DFT results

crystal, case, theory, result
neutral complex [Ru(C2H4NO2)3] in water, "octahedral, doublet, ligand bound by 3 amine N and 3 carboxyl O; ligand, in any protonation state: glycinate", B3LYP-D4/C-PCM with no outer waters, N-H bond length of the most positive H 1.024 Å; zero-point energy 562.5 kJ/mol; coordination number of Ru 6
[AsO3(C2H4NO2)]2− in water, "distorted tetrahedral, singlet, ligand bound by 1 amine N; ligand, in any protonation state: glycinate", B3LYP-D4/C-PCM with no outer waters, N-H bond length of the most positive H 1.026 Å; zero-point energy 205.9 kJ/mol; coordination number of As 4